First-principles data

formula	space group	system	theory	remark	lowest plasmon energy ħω_p (highest-conductivity or averaged polarization) [eV]
Al2BaSi2	I4/mmm	-	r2SCAN, for the best-conducting or the mean polarisation	-	12.53
Al3ZnCa2	R-3m	wavelength: 555, thickness: 10	PBEsol, for the best-conducting or the mean polarisation	-	12.56
SrI2F	P4/nmm	-	r2SCAN, for the best-conducting or the mean polarisation	-	2.84
PbPdCa	P-62m	-	r2SCAN, for the best-conducting or the mean polarisation	above a zero of ε1 at 0.90 eV that is too damped to count	10.29
AlLuB4	Cmmm	wavelength: 633, thickness: 10	r2SCAN+rVV10, for the best-conducting or the mean polarisation	-	20.31
cubic perovskite NbBaO3	Pm-3m	-	r2SCAN, for the best-conducting or the mean polarisation	-	2.12
NiAs-type rhodium monotelluride	-	-	r2SCAN, for the best-conducting or the mean polarisation	-	6.98
CdAc2H2	I4/mmm	wavelength: 633, thickness: 10	r2SCAN, for the best-conducting or the mean polarisation	-	9.18
ZrSBr	Pmmn	-	r2SCAN+rVV10, for the best-conducting or the mean polarisation	-	2.27
Pt2CaGe2	P4/nmm	wavelength: 633, thickness: 10	PBEsol, for the best-conducting or the mean polarisation	-	14.61
BiMg2Li	Fm-3m	-	r2SCAN, for the best-conducting or the mean polarisation	above a zero of ε1 at 0.58 eV that is too damped to count	11.27
AlAg2Ti2	I4/mmm	wavelength: 300, thickness: 10	PBEsol, for the best-conducting or the mean polarisation	above a zero of ε1 at 0.73 eV that is too damped to count	11.95
SnSb	F-43m	-	r2SCAN+rVV10, for the best-conducting or the mean polarisation	above a zero of ε1 at 1.24 eV that is too damped to count	12.90
MgTi3N4	Cmmm	-	r2SCAN, for the best-conducting or the mean polarisation	above a zero of ε1 at 1.88 eV that is too damped to count	11.71
HfTe2Se	P21/m	-	r2SCAN+rVV10, for the best-conducting or the mean polarisation	-	18.37
SrInSn2	P4/mmm	-	r2SCAN, for the best-conducting or the mean polarisation	-	12.43